First-principles data

1. GeSiW in P-62m, #189: optB88-vdW formation energy per atom 0.42 eV atom⁻¹